Computed values

crystal, symmetry, case, functional, result
NiAs-type AlAs, P63/mmc, "+2% uniaxial strain along [0001], other dimensions held", r²SCAN, "density of states within about 0.2 eV of the Fermi level 0.190 states/eV per atom; mean Fermi velocity 6.385 10⁵ m/s; energy relative to the unstrained cell 3.513 meV/atom; uniaxial stress, positive in tension 2.923 GPa"
CoPdZn2N, #123, -, LDA, density of states within about 0.2 eV of the Fermi level 0.537 states/eV per atom